Calculated properties

Task: estimate the r2SCAN meta-GGA result for the point defect N_Ga in GaN (net spin 0 μB at charge 0 and 1 μB at charge -1, in a metastable form at charge 0).
Answer: configuration-coordinate difference ΔQ between the q = 0 and q = -1 equilibrium geometries 2.40 amu^½ Å and largest atom displacement on changing charge state, 0/-1 0.36 Å

Q: What does rev-vdW-DF2 give for the transfer of one hydrogen atom from adsorbed MoO2(NH) to the Mo/N-terminated β-Mo2N(001) surface to leave adsorbed MoO2N (remark: this method puts whole depositions too far uphill)?
A: The reaction energy with each species adsorbed separately is 0.00 eV.

Task: estimate the PBEsol ΔSCF on r2SCAN+rVV10 geometries result for a Cl atom (bonded to 3 Mo of the surface) of the adsorbed product of the step MoCl5 → MoCl4* + Cl* on bare Mo(110) (coverage 0.89 per nm²) (remark: not checked against measurements; the product may have lower forms).
Answer: BE(Cl 2p3/2) + Φ(adsorbate-free surface) − BE(Cl 2p3/2, Cl bonded to H in HCl gas) -3.24 eV

Task: estimate the LAK on r2SCAN geometries result for an In atom (neighbours O at 2.17, 2.19, 2.19, 2.27, 2.29 and 2.33 Å; nearest metal Zn at 2.89 Å; 4.27 Å from the defect) at an O vacancy (charge +1; the missing O was bonded to 3 In; nearest metals In at 1.8 Å, In at 2.3 Å, In at 2.7 Å, In at 3.8 Å and In at 3.9 Å) in amorphous multicomponent oxide with In, Ga and Zn cations in a mole ratio of 4:1:1 (remark: a learned potential made the glass; it may ionize in a larger cell; this form is never the stable one in HSE06).
Answer: s-orbital spin population in the atom's PAW sphere 0.008 electrons, l = 1 projected spin population in the atom's PAW augmentation sphere 0.000 electrons and d spin density integrated over the atom's PAW sphere 0.000 electrons

Task: estimate the HSE06 hybrid DFT result for B_Si-Si_i in Si (in its lowest form at each charge).
Answer: ΔV_rel (q = -1, E_F = E_V) 1.1 Å^3, relaxation volume for q = -1, E_F at the CBM 3.9 Å^3, minimum dE_f/dε over defect orientations for biaxial tensile strain in the (001) plane, q = -1, E_F at the VBM -43 meV/%, max. slope of formation energy vs. (001) biaxial tensile strain across orientational variants of the defect, q = -1, E_F = VBM 9 meV/%, minimum ∂E_form/∂ε over orientations, uniaxial tension along [110] with lateral relaxation, charge state -1, Fermi level at E_v -111 meV/% and upper limit over orientations of the formation energy vs. tensile strain slope, uniaxial stress along [110], charge -1, Fermi energy at the valence band edge 74 meV/%

Q: What does r2SCAN+rVV10 give for tetragonal (P42/nmc) Hf0.5Zr0.5O2 with W on 12.5% of the cation sites and compensating vacancies on 6.25% of the cation sites (stress-free, one quasi-random Zr14Hf12W4O64 cell) (remark: not checked against measurements; the tetragonal cell is distorted, and is tetragonal only on average)?
A: The isotropic aggregate bulk modulus, (K_V + K_R)/2 is 168 GPa and the Hill-averaged shear modulus is 64 GPa.

Q: What does RPBE ΔSCF on r2SCAN+rVV10 geometries give for an O atom (bonded to C, and to 2 Ru of the surface) of intact adsorbed HCHO on Ru(0001)-p(2×2)-O (θ = 1/4, hcp sites) (coverage 0.99 per nm²)?
A: The O 1s binding energy (referenced to the Fermi level, calibrated to one measured line) is 530.62 eV.

Task: estimate the ωB97M-V/SMD//B3LYP-D4 result for the second intermediate in the aqueous cleavage of the Sn-O bond of Sn(OH)3-OSn(OH)3 (a cluster model of SnO2) by HF2⁻ (1 further explicit water, etchant at 1 mol/L, a path on which the metal first binds the new group; at this point: with the bond whole and a new group other than water on the metal).
Answer: Sn(central)–O(leaving) Wiberg index 0.40, intrinsic atomic orbital (IAO) charge on the Sn center 2.02 e, leaving-oxygen IAO charge -0.87 e and Wiberg bond index (WBI) for the new Sn-F bond 0.46

Task: estimate the LC-ωPBE-D3(BJ)/SMD//B3LYP-D4 with no outer waters and a literature proton hydration energy result for the acid–base equilibrium [In(HO2)(H2O)5]²⁺ ⇌ H⁺ + [In(HO2)(OH)(H2O)4]⁺ in aqueous medium (ligand, in any protonation state: peroxide) (remark: the same calculation in ωB97M-V/SMD missed its lab check; the method's mean absolute error on like measurements is 4.1 log units).
Answer: ionisation constant pKa at 25 °C 2.3

Task: estimate the scalar-relativistic r2SCAN result for the isolated neutral Y–Zr diatomic system (lowest electronic state found).
Answer: energy of the next electron configuration found above the lowest at 0.5 Å separation 0.76 eV, energy of the next electron configuration found above the lowest at 0.6 Å separation 0.70 eV, energy of the next electron configuration found above the lowest at 0.7 Å separation 0.34 eV, energy of the next electron configuration found above the lowest at 0.8 Å separation 0.35 eV, energy of the next electron configuration found above the lowest at 0.9 Å separation 0.01 eV and energy of the next electron configuration found above the lowest at 1 Å separation 0.60 eV

Task: estimate the RPBE//r2SCAN+rVV10 result for the ligand transfer F* + AlCl(CH3)2 → CH3* + AlFCl(CH3), which hands CH3 to a top Hf atom (originally bonded to 6 F) on HfF4(100) (1.52 nm² cell) (remark: not checked against measurements).
Answer: binding energy of the reactant on the surface before reaction (negative if bound) -0.30 eV, overall reaction energy, separated reactants to separated products 0.49 eV, reaction energy with products still adsorbed, relative to the separated reactants -0.08 eV and E_des of the gaseous product 0.57 eV

Q: What does BEEF-vdW on rev-vdW-DF2 geometries give for an ordered monolayer of the thiol C11H22S (R-SH → RS* + ½ H2, R = undec-10-enyl) on unmodified tungsten (110) (4.04 molecules per nm², 2 per cell) (remark: this kind of calculation missed its lab check; such changes were mostly too negative)?
A: The change in work function after coating (Δφ) is -1.66 eV.

Q: What does rev-vdW-DF2 give for atomic H coadsorbed with 7.9 preadsorbed NH per nm² on Rh(111) (1.01 nm² cell) (remark: this method missed its lab check on clean surfaces)?
A: The reaction energy of formation from gaseous H2 is -0.07 eV and the ΔΔE_ads vs. clean surface (positive = weaker binding) is 0.45 eV.

Q: What does rev-vdW-DF2//r2SCAN+rVV10 give for the reaction O-H* + MoOCl4 → O-MoOCl3* + HCl at a full inhibitor layer of aniline (bound by aniline + OH* → C6H6N* + H2O; 4.5 per nm²), less one molecule per cell, on amorphous Al2O3 with 7.2 OH per nm² (1.11 nm² cell) (remark: not checked against measurements; one patch of a glass that a learned potential made; the slab has a lower form)?
A: The overall reaction energy, separated reactants to separated products is 0.99 eV.

Task: estimate the r2SCAN on r2SCAN+rVV10 geometries result for a surface Ru atom (bonded to H, 6 Al and 4 Ru, and to C of the adsorbate; 0.1 Å above the adsorbate-free surface's top heavy atom) beside intact adsorbed pyridine on clean RuAl(110) surface (coverage 1.00 per nm²).
Answer: atoms-in-molecules (AIM) charge on Ru in the ground state -1.51 e and q_Bader(Ru) with the core hole (hole charge included) -1.40 e

Q: What does harmonic transition-state theory on rev-vdW-DF2 give for the conversion of adsorbed Ti(NH)Cl4 and adsorbed hydrogen into adsorbed Ti(NH)Cl3 and adsorbed HCl on N/Ti-terminated TiN(100) (remark: this method missed its lab check on barriers; only an estimate, as no saddle converged; a reactant or product has no intact minimum)?
A: The log10 of the forward rate constant in s⁻¹ at 200 °C, per site at unit coverages is -1.9, the log10 of the forward rate constant in s⁻¹ at 300 °C, per site at unit coverages is 0.8 and the log10 of the forward rate constant in s⁻¹ at 400 °C, per site at unit coverages is 2.7.

Task: estimate the B2GP-PLYP-D3(BJ)//ωB97X-D3(BJ) result for the gas-phase dissociative ionization e⁻ + WCp(CO)2 → W(CO)2⁺ + Cp + 2 e⁻ (remark: not checked against measurements; a ground state's spin is unsure).
Answer: thermodynamic threshold (T = 0 K) 12.43 eV

Task: estimate the scalar-relativistic Hartree-Fock result for the isolated neutral Na–Hf diatomic system (lowest electronic state found, classical scattering by the repulsive part of the potential, by centre-of-mass energy) (remark: not checked against measurements).
Answer: σ_m at 100 eV 3.65 Å², σ_m at 300 eV 2.08 Å², σ_m at 1000 eV 1.07 Å² and σ_m at 3000 eV 0.535 Å²

Task: estimate the r2SCAN meta-GGA result for a free-standing 1.75 nm thick (0001) film of MoP (P-6m2) (11 atomic layers, both faces Mo-terminated, with 5.5 F atoms/nm² adsorbed in an ordered layer on the top face) (remark: not checked against measurements).
Answer: adsorption energy per F atom relative to ½ F2 (negative = bound, no ZPE) -4.24 eV

Task: estimate the RPBE result for Ni at the Σ9 (221)[1-10] symmetric tilt grain boundary in fcc Cu (one solute atom per 0.77 nm²) (remark: only its sign in r2SCAN was checked against measurements).
Answer: Rice-Wang strengthening energy per solute atom (positive = strengthening, negative = embrittling), solute in its most stable site on either fracture surface 0.03 eV

Task: estimate the PBE0-D3(BJ) on r2SCAN+rVV10 geometries result for the reaction Si-N + HBr → Si-Br + H-N of one molecule with one Si-N bond in hydrogenated amorphous silicon nitride (a-SiN:H, 20 at.% H, Si44N62H26 supercell) (at one 1.79 Å bond picked for a low product and as typical, with the attacked Si bonded to 1 H and 3 N, and the leaving N to 1 H and 2 Si at angles of 109° and 136° to the bond) (remark: the glass is a bond-switching model; the molecule falls apart with no barrier).
Answer: calculated zone-center band gap of the reacted supercell 6.00 eV

Q: What does r2SCAN+rVV10 give for polar orthorhombic (Pca21) ZrO2 with Ge on 6.25% of the cation sites ((111) film at +2% biaxial strain, one quasi-random Zr30Ge2O64 cell) (remark: not checked against measurements; the polar phase is strongly distorted)?
A: The calculated E_gap (counting any defect levels) is 4.35 eV.

Q: What does HSE06 hybrid DFT give for P on O's site in monoclinic HfO2 (P21/c) (on the O site with 3 Hf neighbours at a mean 2.08 Å, net spin 1 μB at charge +6 and 0 μB at charge +5, in a metastable form at charge +5) (remark: it has rearranged away from the named sites; one charge is never the lowest (negative U); an unsure charge correction)?
A: The configuration-coordinate difference ΔQ between the q = +6 and q = +5 equilibrium geometries is 6.19 amu^½ Å and the largest atom displacement on changing charge state, +6/+5 is 0.65 Å.

Task: estimate the PBEsol with a finer k-mesh on r2SCAN+rVV10 geometries result for a shorted capacitor of tetragonal (P4mm) KNbO3 (001) between Au(001) electrodes (17 cation planes thick, ending in KO, fcc Au strained to fit the film, abrupt single-domain model) (remark: the same calculation in HSE06 missed its lab check; a band edge is near the Fermi level in r2SCAN+rVV10, so carriers may spill into the film).
Answer: electron barrier height for polarization directed away from the interface 1.42 eV, electron injection barrier at the electrode to which the polarization points 1.11 eV, hole barrier height for polarization directed away from the interface 0.13 eV and hole injection barrier at the electrode to which the polarization points 0.43 eV